DFT results

transition-state theory on ωB97M-V//r2SCAN+rVV10 run on methylated amorphous SiO2 with 2.8 Si-CH3/nm² and 1.4 OH/nm² (model of SiOCH), (benzene)(1,3-cyclohexadiene)ruthenium adsorbed on a full inhibitor layer of bis(dimethylamino)dimethylsilane (bound by SiMe2(NMe2)2 + H* → SiC4H12N* + C2H7N; 0.7 per nm²), 1.45 nm² cell, gas at 10 Pa (remark: not checked against measurements; one patch of a glass that a learned potential made; the slab may have a lower form; with estimated vibrations) finished: log10 of the equilibrium fractional coverage by the intact molecule at 250 °C, ignoring reactions = -7.4